Compound & Space group & System & Method & Result \\
\hline
PtPd2Cu & Cmcm & (001) surface, 5.7 Å film & r²SCAN+D3(BJ) & near-Fermi-level density of states (DOS, window half-width ≈ 0.2 eV) 1.443 states/eV per atom \\
Al$_2$Ga$_2$Mn$_3$ & C2/m, no. 12 & (100) facet, d$_{slab}$ = 8.1 Å & HSE & near-Fermi-level density of states (DOS, window half-width ≈ 0.2 eV) 0.465 states/eV per atom; DOS spin polarization near E$_F$ -30.65 %; maximum spin magnetic moment on a single atom 4.114 μ_B \\
WV$_3$ & Fm$\bar{3}$m, no. 225 & - & LDA+SOC & near-Fermi-level density of states (DOS, window half-width ≈ 0.2 eV) 1.327 states/eV per atom; mean Fermi velocity ⟨v$_F$⟩ 4.378 10⁵ m/s \\
AlAuHf & P$\bar{6}$2m, no. 189 & (10$\bar{1}$0) facet, d$_{slab}$ = 5.8 Å & HSE & near-Fermi-level density of states (DOS, window half-width ≈ 0.2 eV) 0.730 states/eV per atom \\
CuCo$_4$ & I4/m, no. 87 & - & GGA-PBEsol & near-Fermi-level density of states (DOS, window half-width ≈ 0.2 eV) 0.911 states/eV per atom; DOS spin polarization near E$_F$ -63.66 %; Hill-averaged shear modulus G$_H$ 103.0 GPa; E$_{VRH}$ 268.0 GPa; elastic stiffness constant C$_{11}$ 339.6 GPa; elastic stiffness constant C$_{12}$ 150.2 GPa \\
ScHfSn & - & (100) film, about 8 Å thick ({110} on the underlying tetragonal axes), with Zr for the outermost Sc & LDA & near-Fermi-level density of states (DOS, window half-width ≈ 0.2 eV) 1.142 states/eV per atom \\
InSn & I41/amd & (110) surface, 5.1 Å film & HSE & near-Fermi-level density of states (DOS, window half-width ≈ 0.2 eV) 0.435 states/eV per atom \\
NiRhNb & Amm2, no. 38 & (010) facet, d$_{slab}$ = 3.6 Å & mBEEF & near-Fermi-level density of states (DOS, window half-width ≈ 0.2 eV) 0.796 states/eV per atom \\
A15 elemental iron & - & (001) facet, d$_{slab}$ = 7.2 Å & GGA-PBEsol & near-Fermi-level density of states (DOS, window half-width ≈ 0.2 eV) 1.103 states/eV per atom; DOS spin polarization near E$_F$ 3.00 %; maximum spin magnetic moment on a single atom 2.905 μ_B \\
WNbSi$_2$C$_4$ & P3m1, no. 156 & (11$\bar{2}$0) facet, d$_{slab}$ = 6.3 Å & GGA-PBEsol & near-Fermi-level density of states (DOS, window half-width ≈ 0.2 eV) 0.212 states/eV per atom \\
TaSiC$_2$ & Cm, no. 8 & (010) facet, d$_{slab}$ = 8.1 Å & rev-vdW-DF2 & near-Fermi-level density of states (DOS, window half-width ≈ 0.2 eV) 0.406 states/eV per atom \\
GaAuZr$_4$ & P4/mcc, no. 124 & (101) facet, d$_{slab}$ = 4.2 Å & GGA-PBEsol & near-Fermi-level density of states (DOS, window half-width ≈ 0.2 eV) 1.311 states/eV per atom \\
Bi$_3$Mn$_2$ & - & film with its surfaces parallel to the (0001) planes, t ≈ 9 Å, outermost Mn atoms replaced with Ti & GGA-PBEsol & near-Fermi-level density of states (DOS, window half-width ≈ 0.2 eV) 0.679 states/eV per atom; DOS spin polarization near E$_F$ -30.21 %; maximum spin magnetic moment on a single atom 3.037 μ_B \\
Co$_2$IrTi$_3$ & P$\bar{3}$m1, no. 164 & (10$\bar{1}$0) facet, d$_{slab}$ = 11.0 Å & vdW-DF-cx & near-Fermi-level density of states (DOS, window half-width ≈ 0.2 eV) 0.883 states/eV per atom; DOS spin polarization near E$_F$ 8.37 %; maximum spin magnetic moment on a single atom 0.911 μ_B \\
HfTi4C5 & I4/m & (110) surface, 9.8 Å film & HSE & near-Fermi-level density of states (DOS, window half-width ≈ 0.2 eV) 0.097 states/eV per atom \\
Ca3Ir2Ge4 & C2/m & - & r²SCAN & near-Fermi-level density of states (DOS, window half-width ≈ 0.2 eV) 0.406 states/eV per atom \\